Crystal; Symmetry; Case; Method; Remark; Result; observed
HfTiSnSiO8; I-4m2; at 8 GPa; DFT (PBEsol); -; hole effective mass (harmonic mean over directions) 1.385 m₀; -
LiBiGe2O6; P4/mmm; -; PET-OMat-S (machine-learned potential); -; wavenumber of the lowest-lying optical phonon at the Brillouin zone centre (negative if imaginary) -201.8 1/cm; -
TaNiSi2; P4/mmm; -; MACE-MPA-0 (machine-learned potential); -; "second-order elastic constant C11 201.2 GPa; second-order elastic constant C12 205.7 GPa; second-order elastic constant C13 163.2 GPa; second-order elastic constant C33 288.8 GPa; second-order elastic constant C44 79.05 GPa"; -
empressite (AgTe); -; -; DFT (PBE); -; hole effective mass (harmonic mean over directions) 0.793 m₀; -
SrCeO3; P3m1; +1.6% biaxial strain in the (0001) plane; r2SCAN meta-GGA; -; "E(ε) − E(0) 5.276 meV per atom; ⟨σ∥⟩ (tension positive) 3.581 GPa"; -
Ag2CoSnO4; Pc; -; PBE+U; -; max. atomic spin moment ms 2.670 μB; -
β-NiAl; -; -; vdW-DF-cx; without LO-TO splitting; highest optical phonon frequency at Γ 300 1/cm; -
otavite (CdCO3); -; +4.5% biaxial strain in the (0001) plane; DFT (PBEsol); -; "wavenumber of the lowest-lying optical phonon at the Brillouin zone centre (negative if imaginary) 99.09 1/cm; average electronic part of the relative permittivity 3.495; mean long-wavelength refractive index 1.869; birefringence Δn (ne − no) -0.312"; unstrained CdCO3 (otavite, calcite type, R-3c): refractive index 1.851 (at 589 nm, in the basal plane)